SrMn(PO4)2 (C2/m) by r²SCAN+U and HSE06 → frequency of the most intense IR-active phonon 897 cm⁻¹, absolute infrared intensity of the most intense band 3662 km/mol, total infrared intensity 12404 km/mol, highest polar longitudinal optical phonon frequency 1194 cm⁻¹
RhSnSbO6 (P4_2nm) by r2SCAN meta-GGA → highest polar longitudinal optical phonon frequency 758 cm⁻¹
Na4Al3Ge3O12I (P-43n), at 300 K by r2SCAN meta-GGA → 50% thermal conductivity accumulation frequency 35 cm⁻¹, 90% thermal conductivity accumulation frequency 117 cm⁻¹
La(CN2)F (P2_1/m) by r2SCAN meta-GGA → u_rms(N) along a at 298 K 0.088 angstrom, RMS atomic displacement (N, b axis, 298 K) 0.113 angstrom, rms displacement of N along c at 298 K 0.103 angstrom, u_rms(F) along a at 298 K 0.110 angstrom, RMS atomic displacement (F, b axis, 298 K) 0.092 angstrom, rms displacement of F along c at 298 K 0.097 angstrom